Computed values

MACE-MPA-0 (machine-learned potential) predicts that Co3Fe2Pt3 (space group Pmmm) has a minimum optical phonon frequency ω_min at the Γ point (imaginary modes negative) of 86.17 1/cm.

MACE-MPA-0 (machine-learned potential) gives cassiterite (O2Sn) (under biaxial strain of -0.8% in the (001) plane) a minimum optical phonon frequency ω_min at the Γ point (imaginary modes negative) of 104.6 1/cm.